* LiGe3SbTe5 in R3m: HSE06 theoretical direct band gap 1.18 eV, theoretical E$_{g}$ (with SOC) 0.73 eV